Calculated properties

At the harmonic transition-state theory on optB88-vdW//rev-vdW-DF2 level, the reaction Rh(EtCp)(chd)* + O* → Rh(chd)* + cyclo[C(CH2CH3)CH(O)CHCHCH]* on Rh(100) (chd: 1,3-cyclohexadiene) (remark: the same calculation in rev-vdW-DF2 missed its lab check on barriers; the path may rise further; only an estimate, as no saddle converged) shows a 200 °C forward rate constant per site at unit coverages, log10(k/s⁻¹) of 7.5, a 300 °C forward rate constant per site at unit coverages, log10(k/s⁻¹) of 8.4, a 400 °C forward rate constant per site at unit coverages, log10(k/s⁻¹) of 9.0 and a base-10 logarithm of the per-site reverse rate constant in s⁻¹ at 300 °C and unit coverages of -7.5. At the harmonic transition-state theory on r2SCAN+rVV10//rev-vdW-DF2 level, the reaction NiCp2* → Ni(Cp)* + (Cp)* on Ni/Si-terminated NiSi(111) precovered with 3.9 I per nm² (1.54 nm² surface supercell) (remark: the same calculation in rev-vdW-DF2 missed its lab check on clean surfaces' barriers; the layer rearranges into a higher form than its reference, and a lower one may exist; DFT didn't follow the whole path; may be too fast, as any rise to the separated fragments isn't counted) shows a base-10 logarithm of the forward reaction rate constant in s⁻¹ at 200 °C of -0.5, a base-10 logarithm of the forward reaction rate constant in s⁻¹ at 300 °C of 1.9 and a base-10 logarithm of the forward reaction rate constant in s⁻¹ at 400 °C of 3.5. According to harmonic transition-state theory on rev-vdW-DF2, the elementary step AlH3(N(CH3)3)(ads) → AlH3(ads) + N(CH3)3(ads) on Ru(0001) bearing an O precoverage of 9.8 nm⁻² (1.02 nm² surface supercell) (remark: this method missed its lab check on clean surfaces' barriers; it may split as it lands; the barrier may be too high, as the path starts above the reactants' lowest state; may be too fast, as any rise to the separated fragments isn't counted) has a base-10 logarithm of the forward reaction rate constant in s⁻¹ at 200 °C of -3.4, a base-10 logarithm of the forward reaction rate constant in s⁻¹ at 300 °C of -0.5 and a base-10 logarithm of the forward reaction rate constant in s⁻¹ at 400 °C of 1.6. At the harmonic transition-state theory on optB88-vdW//rev-vdW-DF2 level, N2H4* + Br* → NH2NH* + HBr* over Mo(321) at an Br precoverage of 6.3 per nm² (1.11 nm² surface supercell) (remark: the same calculation in rev-vdW-DF2 missed its lab check on clean surfaces' barriers; the layer rearranges into a higher form than its reference, and a lower one may exist) shows a 200 °C forward rate constant per site at unit coverages, log10(k/s⁻¹) of -4.6, a 300 °C forward rate constant per site at unit coverages, log10(k/s⁻¹) of -1.5, a 400 °C forward rate constant per site at unit coverages, log10(k/s⁻¹) of 0.7 and a base-10 logarithm of the per-site reverse rate constant in s⁻¹ at 300 °C and unit coverages of 6.1. According to harmonic transition-state theory on rev-vdW-DF2, the reaction Co(acac)* → Co* + acac* on Co/Si-terminated CoSi2(110) (acac: acetylacetonate) (remark: this method missed its lab check on barriers; the barrier may be too low, as DFT didn't follow the whole path) has a base-10 logarithm of the forward reaction rate constant in s⁻¹ at 200 °C of 5.2, a base-10 logarithm of the forward reaction rate constant in s⁻¹ at 300 °C of 6.5, a base-10 logarithm of the forward reaction rate constant in s⁻¹ at 400 °C of 7.3 and a base-10 logarithm of the per-site reverse rate constant in s⁻¹ at 300 °C and unit coverages of 0.7. According to harmonic transition-state theory on r2SCAN+rVV10//rev-vdW-DF2, the reaction Al(N(CH3)2)3* + RuF5* → Al(N(CH3)2)3F* + RuF4* on Al/Ru-terminated RuAl(110) (remark: the same calculation in rev-vdW-DF2 missed its lab check on barriers; the energy of spin polarization is rev-vdW-DF2's; the barrier may be far too high, as the top wasn't joined to the reactant; no saddle, as the path falls straight to the products; the slab's lower magnetic state isn't used; further bonds break past the saddle) has a 200 °C forward rate constant per site at unit coverages, log10(k/s⁻¹) of 9.1, a 300 °C forward rate constant per site at unit coverages, log10(k/s⁻¹) of 9.9, a 400 °C forward rate constant per site at unit coverages, log10(k/s⁻¹) of 10.4 and a base-10 logarithm of the per-site reverse rate constant in s⁻¹ at 300 °C and unit coverages of -1.4. According to harmonic transition-state theory on optB88-vdW//rev-vdW-DF2, the ligand-dissociation step Ir(cyclo[C(CH2CH2)CHCHCHCH])* ⟶ Ir* + cyclo[C(CH2CH2)CHCHCHCH]* at the Ir(100) surface (remark: the same calculation in rev-vdW-DF2 missed its lab check on barriers; an adsorbate's ring lies on the surface, and has nearly left its metal; the surface itself rearranges; the barrier may be far too high, as the path may not begin at the reactant's lowest pose; only an estimate, as no saddle converged) has a base-10 logarithm of the forward reaction rate constant in s⁻¹ at 200 °C of 6.0, a base-10 logarithm of the forward reaction rate constant in s⁻¹ at 300 °C of 7.1 and a base-10 logarithm of the forward reaction rate constant in s⁻¹ at 400 °C of 7.9. At the harmonic transition-state theory on optB88-vdW//rev-vdW-DF2 level, decomposition of surface-bound Al(CH2CHCH2) to surface-bound Al and CH2CHCH2 on Al-terminated Ni2Al3(10-11) (remark: the same calculation in rev-vdW-DF2 missed its lab check on barriers) shows a base-10 logarithm of the forward reaction rate constant in s⁻¹ at 200 °C of 6.2, a base-10 logarithm of the forward reaction rate constant in s⁻¹ at 300 °C of 7.3, a base-10 logarithm of the forward reaction rate constant in s⁻¹ at 400 °C of 8.0 and a base-10 logarithm of the per-site reverse rate constant in s⁻¹ at 300 °C and unit coverages of 1.5.